polar orthorhombic (Pca21) HfO2 with Pr on 6.25% of the cation sites and compensating vacancies on 1.56% of the O sites (zero pressure, single Hf30Pr2O63 SQS realization, lowest switching path found with all atoms free to move independently, 32 f.u.) was studied in DFT-LDA (remark: not checked against measurements), where its switching barrier Eb equals 44.4 meV per formula unit. Within DFT-LDA, w-ZnO with Li at 4.17% of the metal sites and charge-balancing vacancies at 2.08% of the O sites (cell relaxed to zero stress, single Zn46Li2O47 SQS, all units switched together via the layered hexagonal phase) (remark: not checked against measurements) is found to have a switching barrier Eb of 102.2 meV per formula unit, an energy of the polarization-reversed state with respect to the starting state, for a fixed dopant arrangement of 0.4 meV per formula unit and a spontaneous polarization Ps (half the switched charge along c) of 85.2 μC/cm2.